Computed values

Formula	Symmetry	System	Method	Remark	Result
a-InZnO (In:Zn = 1:3)	-	O atom (bonded to 3 In; 2.67 Å from the defect) at an O vacancy with one H 2.4 Å away (charge -1; as H on metal; the missing O was bonded to 1 In and 3 Zn; the metals nearest to the vacant site are In at 1.7 Å, Zn at 1.8 Å, Zn at 2.0 Å, Zn at 2.3 Å and In at 3.3 Å)	HSE06 on r²SCAN geometries	such values missed their lab check; a learned potential made the glass; it may ionize in a larger cell; metals trap two of the electrons, and in HSE06 such forms are almost never as stable as charge +1	¹⁷O quadrupole coupling constant (C_Q) 5.16 MHz
α-Al2O3	R-3c	Tc on Al's site, charge 0, spin 1, about C1 symmetry, nucleus: Al with 6 O at 1.83 to 1.98 Å, 3.27 Å from the atom with the most spin	DD-PBE0 on HSE06 geometries	-	quadrupole coupling constant C$_{Q}$(²⁷Al) 2.43 MHz; Voronoi atomic spin population ρ 0.004 electrons
Mo(110) (clean)	-	band of the C-H stretch of CH2 bonded to C and two Mo (the higher in wavenumber of 2 such; one mode per cell) at the reacting site after the step Et* → CH2=CH2* + H* (earlier: Et is adsorbed alone), computational cell 1.1 nm² in area	r²SCAN+rVV10	not checked against measurements; the product may have lower forms	out-of-plane IR intensity per cell 1.0 km/mol
baddeleyite-type hafnium dioxide	-	O vacancy paired with an interstitial H atom, O site in a shell of 3 Hf, mean radius 2.08 Å, charge states +1 and 0 with net moments of 0 μB and 1 μB respectively	DD-r²SCAN	one charge is never the lowest (negative U); the host also self-traps holes; such values missed their lab check	vertical optical emission energy, defect to valence band, charge 0 before capture 4.77 eV
carbon	Fd$\bar{3}$m	substitutional Ge atom paired with a C interstitial, charge +1, spin 1/2, about C1 symmetry, nucleus: C with 3 C at 1.39 to 1.50 Å and 1 Ge at 1.82 Å, 2.13 Å from the atom with the most spin	DD-PBE0 on HSE06 geometries	-	A$_{iso}$(¹³C) 72.5 MHz; dipolar part of the ¹³C hyperfine interaction, (A∥ − A$_{iso}$)/2 9.22 MHz; Voronoi atomic spin population ρ 0.071 electrons
GaAlSb2	P-4m2	Rh on Ga's site, an ordered alloy, with the pure elements as reservoirs	HSE06	a hybrid suits this metal reservoir poorly; not checked against measurements	formation energy at the VBM for charge state -1 1.98 eV; formation energy at the VBM for charge state -2 3.02 eV
near-interface Ga dangling bond with three N back-bonds at SiO$_{2}$ on both polar faces of GaN	-	0.7 Å into the GaN from interface 1, the Ga face, (0001), of GaN against SiO2, total charge 0, reaction: among the atoms of Ga• + H2S, a step that breaks Ga-O, Ga-O and S-H and forms Ga-H and Ga-S	HSE06	one path at one site in one model; not checked against measurements	E$_{IS}$ relative to neutral DB + H$_{2}$S(g) 0.98 eV; energy of the reaction-path end point relative to the neutral dangling bond and H$_{2}$S at infinite separation -0.16 eV
B1 lead monoselenide	-	interstitial Pd atom, dopant-favourable growth limit, μ_Pd − μ_Pd(elemental) = -0.19 eV	r²SCAN+rVV10 with HSE06 band edges	a lower state may be missing; the defect may not keep this charge in a larger cell; not checked against measurements	formation energy at the VBM for charge state +1 1.29 eV
amorphous In-Zn oxide (In:Zn = 2:1)	-	O atom (bonded to 3 In; to 4 In without the defect; 2.00 Å from the defect) at an O vacancy (charge +2; the missing O was bonded to 3 In; nearest metals In at 2.0 Å, In at 2.0 Å, In at 2.2 Å, In at 3.4 Å and In at 3.4 Å)	r2SCAN	such values missed their lab check; a learned potential made the glass	¹⁷O quadrupole coupling constant (C_Q) 4.57 MHz; asymmetry parameter η of the electric field gradient tensor 0.36
a-InGaO (In:Ga = 1:5)	-	O atom (bonded to 3 Ga at 1.81 to 1.91 Å), defect-free, melt-quenched sample 5	LAK on r²SCAN geometries	such values missed their lab check; a learned potential made the glass	¹⁷O quadrupole coupling constant (C_Q) 5.31 MHz
diamond cubic Si	Fd-3m	interstitial Ru, net spin 1 μB at charge +1 and 2 μB at charge 0	r2SCAN	one charge would lose its carrier to a band; such values missed their lab check	Franck–Condon shift d$_{FC}$ in charge state +1, from the geometry of charge state 0 0.02 eV; Huang–Rhys S of the final charge state +1 after a vertical transition at the geometry of charge state 0 0.82; effective vibrational quantum ħΩ at charge +1 along the generalized coordinate Q between charge states +1 and 0 22 meV; Franck–Condon shift d$_{FC}$ in charge state 0, from the geometry of charge state +1 0.02 eV; Huang–Rhys S of the final charge state 0 after a vertical transition at the geometry of charge state +1 0.82; effective vibrational quantum ħΩ at charge 0 along the generalized coordinate Q between charge states +1 and 0 22 meV
HfN	Fm-3m	Os migration by the vacancy mechanism, on Hf's site, paired with a vacancy of Hf	r2SCAN	not checked against measurements	binding energy of the solute–vacancy pair (positive values mean binding) -0.02 eV
amorphous SiO2 with 4.1 OH per nm²	-	band of the Si-O stretch of OH bonded to Si (mixed with the motion of the slab's own bonds; the lower in wavenumber of 2 such; 4 modes per cell) at the reacting site before the step O-H* + SiMe2(NMe2)2 → O-SiMe(NMe2)2* + CH4, 1.5 nm² cell	rev-vdW-DF2	not checked against measurements; one small patch, and a learned potential made the glass	out-of-plane IR intensity per cell 250 km/mol
Pca2_1 ZrO$_{2}$ (001) slab in vacuum (6 cation layers)	-	polar axis along c, 1×2 supercell, positive face with 2 added OH⁻ and negative face with 2 added H⁺, 1 substitutional La on Zr and 1 substitutional F on O per 53 Å² cell, dopants in the outermost cation plane on the negative side	PBEsol on r²SCAN+rVV10 geometries	not checked against measurements; sensitive to the arrangement of H	dopant-induced shift in the vacuum-level step ΔE$_{vac}$ (P+ surface minus P− surface) -0.13 eV
a Si vacancy near the interface of HfO2/SiO2 on Si0.75Ge0.25(001) strained to Si	-	3.1 Å into the Si0.75Ge0.25 from interface 4, the lower (001) face of Si0.75Ge0.25 against SiO2, at a site bonded to 2 Ge + 2 Si	HSE06	one site in one model; one charge is only metastable; a nearby site is lower; a lower state of another sort isn't counted; not converged with the cell's size; this method missed its lab check	(+1/0) charge transition level above the VBM of Si$_{0.75}$Ge$_{0.25}$ -0.03 eV; trap depth below the Si$_{0.75}$Ge$_{0.25}$ conduction band edge, +1/0 transition 0.95 eV; thermodynamic transition level ε(+1/0) relative to the valence band maximum of amorphous HfO$_{2}$ 3.46 eV; separation between the amorphous HfO$_{2}$ conduction-band edge and the +1/0 trap level, E$_{C}$ − E$_{t}$ 2.10 eV; thermodynamic transition level ε(+1/0) relative to the valence band maximum of amorphous SiO$_{2}$ 4.03 eV; separation between the amorphous SiO$_{2}$ conduction-band edge and the +1/0 trap level, E$_{C}$ − E$_{t}$ 3.45 eV
a single Pd adatom on bare β-Mo2N(001)	-	-	transition-state theory on RPBE with rev-vdW-DF2's prefactor	the same calculation in r2SCAN+rVV10 missed its lab check on barriers	adatom hop rate per path along the easy diffusion direction at 25 °C 4e-09 s⁻¹; adatom hop rate per path along the easy diffusion direction at 100 °C 6.3e-05 s⁻¹; adatom hop rate per path along the easy diffusion direction at 250 °C 3.8 s⁻¹; adatom hop rate per path along the easy diffusion direction at 400 °C 1700 s⁻¹
hydrogen-terminated 4H-SiC(000$\bar{1}$) with a single C–H bond on every outermost C atom	-	surface C atom (bonded to H and 2 Si, and to O of the adsorbate; 0.3 Å above the adsorbate-free surface's top heavy atom) beside adsorbed atomic O, adsorption density 1.02 nm⁻²	r²SCAN ΔSCF on r²SCAN+rVV10 geometries	at best metastable, as a reacted form is lower; a bond of the surface opens	C 1s BE (vs. E$_{vac}$ of the adsorbate-free surface, one-point calibration to experiment) 287.88 eV; C 1s BE shift from the substrate signal 2.00 eV; initial-state part of BE(C 1s) − BE(substrate C 1s) 1.39 eV; C 1s core-level shift from the substrate line (final-state part only) 0.61 eV
beta-gallia	-	Fe-on-Ga substitution paired with a S-on-O substitution, charge +2, spin 5/2, on the O site with 3 Ga at a mean 1.91 Å and the Ga site with 6 O at a mean 2.00 Å, about C1 symmetry, nucleus: O with 2 Ga at 1.84 to 1.96 Å and 1 Fe at 1.94 Å, 1.94 Å from the atom with the most spin	DD-PBE0 on HSE06 geometries	-	isotropic hyperfine parameter a for ¹⁷O -14.0 MHz; uniaxial hyperfine constant b of the oxygen-17 nucleus (A∥ = a + 2b) -2.49 MHz; electric quadrupole interaction constant eQV_zz/h of O-17 4.54 MHz; Voronoi atomic spin population ρ 0.143 electrons
ferroelectric Pca2_1 ZrO$_{2}$(001) film sandwiched between Ti-terminated TiN(111) electrodes under short-circuit conditions	-	8 cation planes thick, rock-salt TiN strained to fit the film, abrupt single-domain model, polarization counted from cubic fluorite, with 1/2 O removed and 1/2 F added for each outermost cation at its top interface, polarized toward the top interface, planes counted from the interface that the polarization points away from	r²SCAN+rVV10	not checked against measurements	average cation charge from Bader analysis in cation layer 7 2.64 e; average cation charge from Bader analysis in cation layer 8 1.78 e
the fifth intermediate in the aqueous cleavage of the Si-N bond of Si(NH2)2(OH)-NHSiH3 (a cluster model of silicon nitride) by OH⁻	-	4 further explicit waters, etchant at 1 mol/L, associative path; at this point: adduct	B3LYP-D4/C-PCM	-	d(Si–N) for the bond to the leaving group 2.144 Å
AlN (P63mc) with Si on 2.78% of the Al sites (1.3×10²¹ cm⁻³)	-	periodic array of neutral dopants, at the undoped r2SCAN lattice, site symmetry m, no spin-orbit coupling	r2SCAN	not checked against measurements; another form is close in energy, and other methods may prefer it	doped-to-undoped conduction band velocity ratio at the filling level for one electron per dopant, corrected for supercell band folding 0.96; conduction-band unfolding weight at the nominal Fermi energy for one electron per impurity 86 %; relative Si weight in conduction-band states at the one-electron-per-dopant filling level 5.8 %; host CB weight on the substitution site before doping (at E$_{F}$ for one electron per dopant) 1.8 %
reaction Rh(MeCp)(chd)* → Rh(MeCp)* + chd* on Rh(211) precovered with 11.2 H per nm²	-	1.78 nm² cell, chd: 1,3-cyclohexadiene	harmonic transition-state theory on RPBE//rev-vdW-DF2	DFT didn't follow the whole path; an earlier saddle may be higher; may be too fast, as any rise to the separated fragments isn't counted	log10 of the probability of reaction per impinging gas molecule at 300 °C, provided the layer does not block it -22.6
ZrO$_{2}$($\bar{1}$11) (monoclinic, clean surface)	-	surface Zr atom (bonded to 6 O, and to O of the adsorbate; 1.4 Å below the adsorbate-free surface's top heavy atom; one of 2 alike) beside reacted EtCOOH (split into C3H5O2 (on Zr) and H (on O)), adsorption density 0.75 nm⁻²	r²SCAN ΔSCF on r²SCAN+rVV10 geometries	its lab check passed, but had no case like this; its calibration, in a metal, may not carry over; other products may be lower; less sure for a transition metal in a compound	Zr 3d5/2 BE (vs. E$_{vac}$ of the adsorbate-free surface, one-point calibration to experiment) 186.71 eV
Er-doped polar orthorhombic Hf$_{0.5}$Zr$_{0.5}$O$_{2}$ (Pca2₁) with Er on 6.25% of cation sites and charge-compensating vacancies on 1.56% of O sites	-	(111) film, -2% biaxial strain, Hf$_{15}$Zr$_{15}$Er$_{2}$O$_{63}$ SQS cell, homogeneous polarization switching via the tetragonal phase	r²SCAN+rVV10	this method missed its lab check; real films switch at far lower fields	homogeneous-switching coercive field from the path's steepest slope, forward 8.6 MV/cm; ideal coercive field from the steepest point of the switching energy profile, backward 8.0 MV/cm